## tetragonal AlCo2Nb (P4/mmm, no. 123)
DFT-LDA results
formation energy: -0.43 eV/atom

## CsN2 (I4/mmm)
GGA-PBE results
remark: doubtful: it includes the strain energy of another functional's geometry
formation energy: -0.15 eV/atom

## tetragonal TlAgSe2 (I-42d, no. 122)
PET-OMAD-S (machine-learned potential) results
formation energy: -0.15 eV/atom

## rhombohedral CdSnSe2 (R-3m, no. 166)
DFT-LDA results
formation energy: -0.44 eV/atom